| Crystal | Space group | Functional | K0 [GPa] |
|---|---|---|---|
| KYTe₄ | No. 125 | HSE06 | 28 |